DFT results

With B3LYP-D4/C-PCM with 12 explicit outer waters, we obtain for [WO(OH)(H2O)4]²⁺ dissolved in water (six-coordinate octahedral, total spin 1/2) a mean W=O distance of 1.715 angstrom, an average tungsten–hydroxide bond distance of 1.938 angstrom, an average W–Ow bond distance of 2.135 angstrom, an average hydrogen-bond number ⟨NHB⟩ (donor: solute, acceptor: outer waters) of 8.3 and a mean number of hydrogen bonds donated to the solute by outer-shell water molecules of 1.7.

With B3LYP-D4/C-PCM with 12 explicit outer waters, we obtain for the uncharged aqueous species [WO2(OH)2(H2O)2] (octahedral, S = 0) a mean W=O distance of 1.749 angstrom, an average tungsten–hydroxide bond distance of 1.935 angstrom, an average W–Ow bond distance of 2.311 angstrom, an average hydrogen-bond number ⟨NHB⟩ (donor: solute, acceptor: outer waters) of 5.3 and a mean number of hydrogen bonds donated to the solute by outer-shell water molecules of 5.3.